Simulation summary

- CuBS2 [I-42d]: DFT-HSE06 Heyd–Scuseria–Ernzerhof (HSE06) bulk modulus B 117 GPa, modulus of rigidity from HSE06 66 GPa, E (HSE06) 166 GPa